Au-Ag compound AuAg4 (space group #166), (10-11) surface, 7.4 Å slab; HSE12s; density of states within about 0.2 eV of the Fermi level: 0.234 states/eV per atom
Hf6FeGe2 (space group P31m), neutral N interstitial, 27-atom cell; r2SCAN+SOC; density of states within about 0.4 eV of the Fermi level: 0.715 states/eV per atom
Sr-Pt-Al compound SrPtAl6 (space group #123); r2SCAN; lattice constant a: 4.328 Å; lattice constant c: 8.507 Å; density: 4.634 g/cm³; mean distance to the nearest neighbour: 2.668 Å; mean distance from Sr to its 16 nearest neighbours: 3.457 Å
PtTe (space group R-3m), Ru substituting for Pt, 1 in 14; r2SCAN (remark: doubtful: it includes the strain energy of another functional's geometry); substitution energy: 1.4 eV
Ag2CdSiSe2Te2(110) slab (space group #42), 9.1 Å slab; PBEsol; surface energy: 0.4 J/m2
platinum nickel antimonide PtNiSb4 (space group #10), neutral missing Ni atom, 24-atom supercell; PBEsol; density of states within about 0.4 eV of the Fermi level: 0.423 states/eV per atom
NbMo2Se4Te2, sheet; PBEsol; work function: 5.1 eV
In7GaSe5S3 (space group #6), isolated sheet, 1-layer-thick film; rVV10; mean electron effective mass: 0.19 m_e
MgCdZnTe3 (space group Imm2), (100) surface, 8.9 Å film; PBEsol; electron affinity: 3.7 eV
Ga5Al2Sb7 (space group P1), neutral Sb-on-Ga antisite (site 2 of 3), 28-atom cell, from the pure elements; PBEsol (remark: doubtful); formation energy: 1.7 eV
cesium gold sulfide CsAu3S2 (space group #164), P on the S site, site fraction 1/12; HSE06; calculated widest gap near the Fermi level: 1.422 eV; calculated gap between filled and empty levels: 1.418 eV; net spin moment of the cell: 1 μB; largest spin moment on one atom: 0.334 μB
Hf3TiC2N2 (space group #123), neutral N-on-C antisite defect (next to 6 Hf), 32-atom supercell; r2SCAN; density of states within about 0.4 eV of the Fermi level: 0.297 states/eV per atom
uranium boride UB2 (space group #191), (11-20) surface, 10.7 Å slab; r2SCAN; mean distance to the nearest neighbour: 2.034 Å; distance between the film's outermost nuclei: 9.098 Å; shortest distance between two atoms: 1.686 Å
TaWCr2 (space group Fm-3m), (110) surface, 6.4 Å film; r2SCAN+rVV10; work function: 4.9 eV
Pb6S4SeTe (space group #8), neutral missing Pb atom (next to 5 S), 36-atom supercell, elemental reference states; r2SCAN+rVV10; formation energy: 3.0 eV
niobium titanium silicide NbTi5Si6 (space group #71), Al on the Si site (site 1 of 3), site fraction 1/12; HSE06; density of states within about 0.4 eV of the Fermi level: 0.407 states/eV per atom
barium nickel platinum oxide Ba2NiPtO6 (space group #156); r2SCAN (remark: doubtful); formation energy: -1.9 eV/atom
Ni3Ga2Al (space group P-3m1), (10-10) surface, 10.5 Å film; PBEsol; surface energy: 1.8 J/m2
Ta-Co-Al compound TaCo4Al5 (space group #123), (110) surface, 8.0 Å slab; r2SCAN; work function: 4.7 eV
NbCrN (space group P4/nmm), neutral N interstitial, 24-atom cell, from the pure elements; MACE-MPA-0 (machine-learned potential); formation energy: -0.5 eV
CsBrF6(11-20) slab (space group #166), 5.8 Å slab; HSE06; calculated smallest direct gap: 5.234 eV
La2Ni3Zn5 (space group P-4m2), neutral Ni vacancy (4-fold site), 30-atom cell; HISS; density of states within about 0.4 eV of the Fermi level: 0.408 states/eV per atom
barium vanadium oxide Ba2VO4 (space group #14), Cl on the O site (site 3 of 4), site fraction 1/16; HSE06 (remark: doubtful); calculated widest gap near the Fermi level: 2.521 eV
AlPSiS (space group P3m1), sheet, 3 layers; HLE16 (remark: doubtful); electron affinity: 6.8 eV
CaZrMn4Si4 (space group P4/mmm); PBEsol; density of states within about 0.4 eV of the Fermi level: 0.601 states/eV per atom; spin polarisation near the Fermi level: 3.52 %; largest spin moment on one atom: 1.883 μB
V-W compound V2W (space group #194), (10-10) surface, 4.2 Å slab; HSE12 (remark: doubtful: it includes the strain energy of another functional's geometry); surface energy: 3.5 J/m2
Ti3PtC2 (space group P63/mmc), Si substituting for C, 1 in 16; r2SCAN; lattice constant a: 3.072 Å; lattice constant c: 18.20 Å; mean distance from the doped site to its 6 nearest neighbours: 2.315 Å; change in volume per atom: 2.171 %
Mn-Co-Al compound MnCo2Al, film, in (110) orientation,, ≈10 Å thick, Al → Si substitution at the outermost Al sites; r2SCAN; net magnetic moment: 1.3 μB/atom
cadmium mercury sulfide Cd5HgS6 (space group #3), Bi on the S site (next to 4 Cd), site fraction 1/12; DD-RSH-CAM (remark: doubtful); net spin moment of the cell: 1 μB; largest spin moment on one atom: 0.349 μB
Mn-Fe-Co-Ni compound MnFeCo4Ni8 (space group #8); r2SCAN; formation energy: 0.0 eV/atom
Ti2VGe2 (space group P4/mbm), (101) surface, 7.7 Å film; r2SCAN; density of states within about 0.2 eV of the Fermi level: 0.729 states/eV per atom
Ti-Co-Au compound Ti3Co2Au3 (space group #189); HSEsol; density of states within about 0.2 eV of the Fermi level: 0.512 states/eV per atom